Computed values

formula & system & functional & remark & E_ads of the molecule (negative = bound) [eV] \\
\hline
amorphous SiO2 with 4.1 OH per nm², carrying the product of Ru(chd)(CO)3 → Ru(chd)(CO)2* + CO & H2 adsorbed, 1.45 nm² cell & HSE06-D3(BJ)//r2SCAN+rVV10 & not checked against measurements; one patch of a glass that a learned potential made; the precursor's own reaction is doubtful; the slab has a lower form & -0.03 \\